Calculated properties

According to rev-vdW-DF2, the band of the antisymmetric C-H stretch of CH3 bonded to N (the higher in wavenumber of 2 such; 2 modes per cell) at the reacting site after the step SiMe3(NMe2) → SiMe3* + NMe2* on bare Si(100), with buckled dimers (p(2×2)) (1.2 nm² cell) (remark: the product may have lower forms) has a harmonic vibrational frequency (intensity-weighted average) of 2994 cm-1.